First-principles data

| formula | symmetry | method | remark | mixing enthalpy with respect to P6/mmm ZrB₂ and P6/mmm TaB₂ [meV/atom] |
|---|---|---|---|---|
| zirconium tantalum boride (ZrTa₂B₆) | R3̄m | PBEsol | doubtful | -16.21 |